DFT results

formula, symmetry, case, theory, remark, computed band gap [eV], measured
Ag2TaSbO6, R-3, -, GGA-PBE, -, 1.58, -
Hf3ZrO8, P-4m2, at 12 GPa, GGA-PBE, -, 4.36, -
VFe6Co5, Cmmm, +6.75% shear strain between [100] and [010], GGA-PBE, doubtful, 0.00, -
Sc2O3, R-3, -, r²SCAN, -, 4.80, "Sc2O3 (cubic, Ia-3): band gap = 6.0 eV"